Formula & Symmetry & Functional & Remark & Formation energy per atom [eV atom⁻¹] & observed \\
\hline
ferruccite (NaBF4) & Cmcm & PET-MAD-S 1.6 (machine-learned potential) & - & -3.20 & formation enthalpy -1844.7 kJ/mol (298 K) \\
Sc₂AlN & P6₃/mmc & N12 & - & -1.06 & - \\
Cd₂Ge & Fm-3m & r²SCAN+D3(BJ) & - & 0.11 & - \\
Ti3RuAl3Sn2 & P-62m & HSE06 & doubtful: it includes the strain energy of another functional's geometry & -0.38 & - \\
TlMgScCl₆ & P312 & LDA & - & -1.97 & - \\
WPtCuZn & F-43m & r2SCAN & - & 0.12 & - \\
V₆PdSi & Pm-3 & PET-OMAD-S (machine-learned potential) & - & -0.36 & - \\
Ba₂SrInN & P4/mmm & HSE06 & doubtful: it includes the strain energy of another functional's geometry & -0.36 & - \\